DFT results

Formula & System & Method & Remark & Result \\
\hline
a single Ni adatom on Pt(111) & unreacted with the surface & RPBE & the same calculation in r2SCAN+rVV10 missed its lab check & energy gain on adsorption of an isolated atom, E(slab) + E(free atom) − E(adatom/slab) 3.39 eV \\
wurtzite GaN & fluorine substitutional on nitrogen adjacent to a beryllium substitutional on gallium, total magnetic moment 1 μB for q = 0 and 0 μB for q = -1 & r2SCAN & one charge is never the lowest (negative U); from an extrapolated curve; such barriers missed their lab check, and real ones can be far lower & height of the crossing point above the initial-state minimum in the configuration coordinate diagram, hole capture at q = -1 0.40 eV \\